First-principles data

We ran r2SCAN on Sc₂PtAg intermetallic in P4/mmm and found that its reflectance (450 nm) is 23 %, its reflectance (550 nm) is 41 %, its reflectance (633 nm) is 58 % and its reflectance (650 nm) is 59 %.
We ran r2SCAN on Ho₄RhIn intermetallic in F-43m and found that its wavelength (dip in reflectance) is 610 nm and its reflectance (dip in reflectance) is 45 %.
When Sr₆YAl(BO₃)₆ in R-3 is calculated with r2SCAN, the distance to the next valence band is 0.00 eV.
We ran r2SCAN on Hf₂Rh₃In intermetallic in P-3m1 and found that its states at the Fermi level per eV per atom of its element (Hf 5d) is 0.44, its states at the Fermi level per eV per atom of its element (Rh 4d) is 0.84, its states at the Fermi level per eV per atom of its element (In 5s) is 0.037 and its states at the Fermi level per eV per atom of its element (In 5p) is 0.46.
When Pa₂SbN₂ in I4/mmm is calculated with r2SCAN, the formation energy is -1.72 eV per atom.
We ran r2SCAN on LaPd3Al2 in P6/mmm and found that its width of hyperbolic range is 0.00 eV and its mean interband ε2 from 800 to 2500 nm is 28.
We ran r2SCAN on LaMgSn intermetallic in P6₃/mmc and found that its interband ε2 (3 eV) is 16 and its interband ε2 (5 eV) is 8.5.
When Sc3CuN in Imma is calculated with r2SCAN, the elastic constant (C44) is 61.1 GPa, the elastic constant (C55) is 64.8 GPa and the elastic constant (C66) is 80.5 GPa.